First-principles data

Task: estimate the rev-vdW-DF2//r2SCAN+rVV10 result for the reaction C5H13O2Si* → C3H7* + C2H6O2Si* at a full inhibitor layer of trimethoxy(propyl)silane (bound by Si(nPr)(OMe)3 → SiC5H13O2* + CH3O*; 1.7 per nm²) on clean TiN(100) (surface cell area 1.78 nm²) (remark: r2SCAN+rVV10 missed its lab check on layers' densities and losses; the products may lie far above their lowest places).
Answer: ΔE_rxn (adsorbed products) 1.52 eV

Q: What does rev-vdW-DF2 give for a 4-layer stack of BN in Ab Bc Ab Bc stacking (sites lettered from the bottom, anions in capitals) (remark: not checked against measurements)?
A: The vdW gap d_vdW between layers 1 and 2 from the bottom (atomic plane to atomic plane) is 3.272 Å, the vdW gap d_vdW between layers 2 and 3 from the bottom (atomic plane to atomic plane) is 3.259 Å and the vdW gap d_vdW between layers 3 and 4 from the bottom (atomic plane to atomic plane) is 3.270 Å.

Q: What does r2SCAN+rVV10 give for a short-circuited Ru(0001)/Hf0.5Zr0.5O2(111)/Ru(0001) capacitor with a polar Pca2_1 film (6 cation planes thick, ordered alloy, hcp Ru strained to fit the film, abrupt single-domain model, polarization counted from cubic fluorite, with 1/2 O added and 1/2 H added for each outermost cation at its top interface, polarized toward the top interface) (remark: not checked against measurements; the film became distorted at an interface; includes any change in the interface's reconstruction)?
A: The energy change from the stoichiometric interface (relative to O2 and H2 at 0 K, uncorrected) is -3.52 eV per OH added.

Q: What does PBE0-D3(BJ)//ωB97X-D3(BJ) give for the reaction W(CO)(PH3)(g) → W(CO)(g) + PH3(g) (remark: not checked against measurements; a ground state's spin is unsure)?
A: The D_0 is 1.47 eV.

Q: What does transition-state theory on RPBE//r2SCAN+rVV10 give for the reaction AsH3(g) → AsH2* + H* (dissociative adsorption; AsH2 goes to the Si atom and H to the Ge atom) at two bonded surface atoms (bare Si and bare Ge) on H/Si(110) surface, H-covered everywhere but the reaction site (1.25 nm² supercell) (remark: r2SCAN+rVV10 missed its lab check on barriers)?
A: The common logarithm of the barrier-crossing frequency per free site, in s⁻¹, from the gas at 1 Torr and 400 °C is -1.0, the common logarithm of the barrier-crossing frequency per free site, in s⁻¹, from the gas at 1 Torr and 600 °C is -0.2, the common logarithm of the barrier-crossing frequency per free site, in s⁻¹, from the gas at 1 Torr and 800 °C is 0.4 and the common logarithm of the barrier-crossing frequency per free site, in s⁻¹, from the gas at 1 Torr and 1000 °C is 0.8.

Q: What does r2SCAN+rVV10 give for a free-standing (101) film of 6 cation layers cut from tetragonal (P42/nmc) HfO2 (indexed on a 3.6 × 3.6 × 5.2 Å cell, bare, doped with 1 Al for Hf and 1 F for O per 45 Å² cell, dopants in the outermost cation layer) (remark: this method missed its lab check; the doped film is only metastable; the doped film is only metastable with the dopants in the middle)?
A: The segregation energy relative to the film center (negative = favorable) is -1.035 eV per Al.

Task: estimate the PBEsol on HSE06 geometries result for a C interstitial in monoclinic ZrO2 [P21/c, #14] (charge -1, spin 1/2, about C1 symmetry, nucleus: O with 4 Zr at 2.16 to 2.31 Å, 2.69 Å from the atom with the most spin) (remark: this charge is never the stable one).
Answer: a_iso(¹⁷O) -15.8 MHz, b(¹⁷O) in A∥ = a + 2b -6.13 MHz, ¹⁷O quadrupole coupling constant 0.78 MHz and local spin population from Voronoi analysis 0.045 electrons

Task: estimate the r2SCAN+rVV10 result for polar orthorhombic ZrO2 with Ge substituting for 6.25% of the cations ((001) film, in-plane biaxial strain +2%, a single quasi-random Zr30Ge2O64 configuration).
Answer: effective coordination number of germanium 5.2, average length of bonds to Ge 1.901 Å, effective coordination number of zirconium 6.2, average length of bonds to Zr 2.138 Å, effective coordination number of oxygen 3.1 and average length of bonds to O 2.118 Å

Task: estimate the B2GP-PLYP-D3(BJ)//ωB97X-D3(BJ) result for the gas-phase dissociative ionization e⁻ + GaMe(OMe) → GaMe + OCH3⁺ (rearranged) + 2 e⁻ (remark: not checked against measurements).
Answer: thermochemical onset at 0 K 9.55 eV

Q: What does B2GP-PLYP-D3(BJ)//ωB97X-D3(BJ) give for the gas-phase dissociative electron attachment e⁻ + ZrF(NMe2) → ZrF⁻ + NMe2 (remark: not checked against measurements; a ground state's spin is unsure; spin-contaminated)?
A: The thermochemical onset at 0 K is 3.20 eV.

Q: What does optB88-vdW//rev-vdW-DF2 give for the reaction Co(cyclo[CCHCHCHCH])(Cp)* → Co(Cp)* + cyclo[CCHCHCHCH]* on Co/Si-terminated CoSi(100) (remark: this method puts whole depositions too far uphill)?
A: The surface reaction energy ΔE, each adsorbate in its own cell is -0.43 eV.

Task: estimate the transition-state theory on optB88-vdW//r2SCAN+rVV10 result for the reaction Hf(NMe2)4 → Hf(NMe2)3* + NMe2* (Hf(NMe2)4 = tetrakis(dimethylamido)hafnium) at a full inhibitor layer of 3-hexyne (bound by hexyne → C6H9* + ½ H2; 3.0 per nm²) on bare Pt(111) slab (1.67 nm² periodic slab, gas held at 10 Pa) (remark: not checked against measurements; from a constrained structure, not a true saddle; with estimated vibrations).
Answer: log10 of the rate constant from the adsorbed state in s⁻¹ at 250 °C -34.5